Computed values

r²SCAN+rVV10 run on Ca3CdZnAs2S2 (R3m) finished: theoretical density = 4.17 g cm⁻³, ΔE vs. competing phases = 39 meV atom⁻¹, crystal binding energy relative to isolated atoms = 3.93 eV atom⁻¹